Calculated properties

According to TM, Ta5Mn3 (space group P4/mmm, tetragonal) ([001] axis strained uniaxially by +1.5%) has a density of states within about 0.2 eV of the Fermi level of 0.343 states/eV per atom.
According to rMS-RPBEl, Mn2FeSn (space group P4/mmm, tetragonal) has a density of states within about 0.2 eV of the Fermi level of 0.546 states/eV per atom, a mean Fermi velocity of 2.631 10⁵ m/s, a spin polarisation near the Fermi level of -15.96 % and a largest spin moment on one atom of 3.184 μB.
According to optB86b-vdW, SrScAg2Ga2 (space group P-3m1, trigonal) has a density of states within about 0.2 eV of the Fermi level of 0.526 states/eV per atom.
At the MS1 level, V4AlSn (space group I422, tetragonal) shows a density of states within about 0.2 eV of the Fermi level of 0.900 states/eV per atom.
According to LDA, BaTiAs2 (space group P63/mmc, hexagonal) (lattice parameters set to BaHfAs2 values) has a density of states within about 0.2 eV of the Fermi level of 0.315 states/eV per atom.
At the PBEsol level, Hf2V3Rh (space group R-3m, rhombohedral) (+1% (0001) biaxial strain, out-of-plane dimension fixed) shows a density of states within about 0.2 eV of the Fermi level of 0.695 states/eV per atom, an energy relative to the unstrained cell of 3.779 meV/atom and a mean in-plane stress, positive in tension of 3.746 GPa.
According to r2SCAN, TiVGe4 (space group F222, orthorhombic) (biaxial ε∥ = +2.4%, (001) plane) has a density of states within about 0.2 eV of the Fermi level of 0.453 states/eV per atom, an energy relative to the unstrained cell of 11.61 meV/atom and a mean in-plane stress, positive in tension of 4.994 GPa.
According to vdW-DF-cx, La4Pb2O (space group I4/mmm, tetragonal) (-3.6% strain along the [100] axis, no transverse cell relaxation) has a density of states within about 0.2 eV of the Fermi level of 1.158 states/eV per atom.
According to r2SCAN, TaMnCu6 (space group P4/mmm, tetragonal) (lattice parameters set to TaMnNi6 values) has a density of states within about 0.2 eV of the Fermi level of 0.765 states/eV per atom, a spin polarisation near the Fermi level of -19.01 %, a largest spin moment on one atom of 3.946 μB and an orbital moment of the most magnetic element of 0.006 μB.
At the LDA (VWN) level, Ru2Pt7 (space group P-31m, trigonal) shows a density of states within about 0.2 eV of the Fermi level of 1.456 states/eV per atom.
According to LDA, RhCo3Ag3Cu (space group P-4m2, tetragonal) has a density of states within about 0.2 eV of the Fermi level of 1.123 states/eV per atom, a spin polarisation near the Fermi level of -66.84 % and a largest spin moment on one atom of 1.684 μB.
At the HSE06 level, Ta3V4 (space group I4/mmm, tetragonal) shows a density of states within about 0.2 eV of the Fermi level of 1.125 states/eV per atom.
At the PBEsol level, CoAl2Ga2 (space group C2/m, monoclinic) shows a density of states within about 0.2 eV of the Fermi level of 0.343 states/eV per atom.
At the LDA level, Hf5Pd3 (space group P4/mmm, tetragonal) shows a density of states within about 0.2 eV of the Fermi level of 0.823 states/eV per atom.
According to LDA, CoRu3Cu4 (space group P4mm, tetragonal) has a density of states within about 0.2 eV of the Fermi level of 0.797 states/eV per atom.
At the LAK level, Pt2NiAl3 (space group P-4m2, tetragonal) (under 4 GPa pressure) shows a density of states within about 0.2 eV of the Fermi level of 0.466 states/eV per atom.